First-principles data

DFT-r2SCAN predicts that an As dangling bond (backed by two Ga and one Al) with added OH near the interface of Al2O3 on As-terminated GaAs(001) (1.0 Å into the GaAs from interface 2, the lower As-terminated (001) face of GaAs against Al2O3) (remark: one site in one model; the passivant also bonds to other atoms; this method missed its lab check) has an O-H bond distance, charge state 0 of 0.995 Å, a ν̃_harm(O-H), charge state 0 of 3095 cm⁻¹, an anharmonic O-H stretch vibration wavenumber, q = 0 of 2692 cm⁻¹, an O-D stretch frequency in the harmonic approximation, charge state 0 of 2253 cm⁻¹ and an anharmonic O-D stretch wavenumber at charge state 0 of 2045 cm⁻¹.